Calculated properties

magnesium zinc oxide (Mg₃ZnO₄) (C2/m, #12), +4.5% shear strain between [100] and [010] | rigid-ion Morse (force field) | strain-induced change in total energy: 5.876 meV/atom | σ_shear: 4.465 GPa
Nb-V-Ni compound NbVNi₆ (C2/m, #12), -1% uniaxial strain along [001] | MACE-MPA-0 (machine-learned potential) | strain-induced change in total energy: 0.624 meV/atom | σ_uniaxial (tensile > 0): -1.624 GPa
sodium lithium aluminum oxide (NaLiAl₂O₄) (C2/m, #12), +3.6% shear strain between [001] and [010] | SevenNet-l3i5+D3(BJ) (machine-learned potential) | strain-induced change in total energy: 4.347 meV/atom | σ_shear: 4.389 GPa
HgAs2O6 (P-31m), +2.25% biaxial strain in the (0001) plane | GGA-PBE | strain-induced change in total energy: 12.25 meV/atom | mean in-plane stress σ∥ (positive = tensile): 7.120 GPa
rubidium fluoride (RbF) (Fm3̄m, #225), +2% uniaxial strain along [110], other dimensions held | DFT-LDA | strain-induced change in total energy: 0.980 meV/atom | σ_uniaxial (tensile > 0): 1.131 GPa
hafnium titanium oxide (HfTi₃O₈) (Cm, #8), +2.4% shear strain between [001] and [010] | GFN1-xTB (tight binding) | strain-induced change in total energy: 0.735 meV/atom | σ_shear: 1.060 GPa
α′-Ag₃In (Pm3̄m, #221), +2% uniaxial strain along [001] | MACE-MPA-0 (machine-learned potential) | strain-induced change in total energy: 0.762 meV/atom | σ_uniaxial (tensile > 0): 0.669 GPa
Sb₂Se₂Te (R3̄m, #166), -2% biaxial strain in the (0001) plane | PBE+D3(BJ) | strain-induced change in total energy: 6.082 meV/atom | mean in-plane stress σ∥ (positive = tensile): -1.766 GPa
zirconium titanium silicide (ZrTiSi₄) (Pmmn, #59), +3% biaxial strain in the (010) plane | SevenNet-0 (machine-learned potential) | strain-induced change in total energy: 12.71 meV/atom | mean in-plane stress σ∥ (positive = tensile): 4.290 GPa
GeHg₂Se₄ (I4̄, #82), +1.5% biaxial strain in the (100) plane | DFT-LDA | strain-induced change in total energy: 1.548 meV/atom | mean in-plane stress σ∥ (positive = tensile): 0.640 GPa
AlAsIn₂Sb₂ (P3m1, #156), +1.2% biaxial strain in the (0001) plane | GGA-PBEsol | strain-induced change in total energy: 2.406 meV/atom | mean in-plane stress σ∥ (positive = tensile): 1.220 GPa
2H-silver, -1.5% biaxial strain in the (0001) plane | GGA-PBE (remark: doubtful) | strain-induced change in total energy: 4.357 meV/atom
GeO₅SrTi (P2₁/c, #14), +2.4% biaxial strain in the (001) plane | MACE-MPA-0+D3(BJ) (machine-learned potential) | strain-induced change in total energy: 9.630 meV/atom | mean in-plane stress σ∥ (positive = tensile): 4.770 GPa
Sb4S3Se3 (Pmc21), +3.6% uniaxial strain along [001], other dimensions held | MACE-MPA-0+D3(BJ) (machine-learned potential) | strain-induced change in total energy: 3.322 meV/atom | σ_uniaxial (tensile > 0): 1.061 GPa
aluminum indium gallium nitride (AlInGa₄N₆) (Cm, #8), +0.75% shear strain between [100] and [010] | GFN1-xTB (tight binding) | strain-induced change in total energy: 0.115 meV/atom | σ_shear: 0.365 GPa
Se₅Te (C2, #5), +1.5% biaxial strain in the (010) plane | SevenNet-l3i5+D3(BJ) (machine-learned potential) | strain-induced change in total energy: 1.691 meV/atom | mean in-plane stress σ∥ (positive = tensile): 0.676 GPa
Ge₅N₈Si (R3̄m, #166), -2.4% biaxial strain in the (0001) plane | GGA-PBEsol | strain-induced change in total energy: 23.31 meV/atom | mean in-plane stress σ∥ (positive = tensile): -16.78 GPa
wurtzite lithium bromide, -1.5% uniaxial strain along [1-100] | PET-MAD-S 1.6 (machine-learned potential) | strain-induced change in total energy: 0.312 meV/atom | σ_uniaxial (tensile > 0): -0.270 GPa
indium gallium aluminum oxide (In₂GaAlO₆) (R3, #146), +3% biaxial strain in the (0001) plane | SevenNet-0 (machine-learned potential) | strain-induced change in total energy: 20.86 meV/atom | mean in-plane stress σ∥ (positive = tensile): 9.659 GPa
lanthanum silver zinc arsenide (LaAgZnAs₂) (P3m1, #156), +3.6% shear strain between [1-100] and [0001] | MACE-MPA-0 (machine-learned potential) | strain-induced change in total energy: 1.215 meV/atom | σ_shear: 0.534 GPa
Mn-Zn compound MnZn₄ (Im3̄m, #229), +1% uniaxial strain along [001] | PET-OMat-S (machine-learned potential) (remark: not the ground state) | strain-induced change in total energy: 0.160 meV/atom | σ_uniaxial (tensile > 0): 0.259 GPa
PtHg2 (P4/mmm), +3% uniaxial strain along [110], other dimensions held | vdW-DF2 (remark: doubtful) | strain-induced change in total energy: 6.489 meV/atom
lithium zirconium oxide (Li₈ZrO₆) (R3̄, #148), +3.6% shear strain between [11-20] and [1-100] | rigid-ion Morse (force field) | strain-induced change in total energy: 1.579 meV/atom | σ_shear: 1.527 GPa
CCr₆Cu₂N (Fm3̄m, #225), +3.6% biaxial strain in the (111) plane, other dimensions held | CHGNet 0.3.0 (machine-learned potential) | strain-induced change in total energy: 33.14 meV/atom | mean in-plane stress σ∥ (positive = tensile): 12.79 GPa